orthorhombic perovskite SrHfO₃ (space group Pnma) was studied in r2SCAN+rVV10, where its maximum acousto-optic figure of merit M_2 for longitudinal waves equals 0.51 10⁻¹⁵ s³/kg, its max. Brillouin FOM (n⁷p²/ρv) equals 39.6 10⁻⁹ m² s/kg, its pressure derivative of the average refractive index (dn/dP) equals 0.53 10⁻³ per GPa and its largest stress-optical coefficient equals 4.83 per TPa.
ZrTi3N4 (space group Cmmm) was studied in linear response in r2SCAN, where its dimensionless e-ph coupling constant equals 0.82.
Ti2TaAlC2 (space group P63/mmc) was studied in r2SCAN meta-GGA, where its λ⟨ω²⟩ (r2SCAN) equals 432 meV² and its r2SCAN logarithmically averaged phonon energy ħω_log equals 30.9 meV.
orthorhombic Ta₃Mo (space group Cmmm) was studied in the bands' velocities (r2SCAN, with PBEsol's spin-orbit correction), where its ħω_p (r2SCAN, incl. any SOC correction) equals 7.18 eV.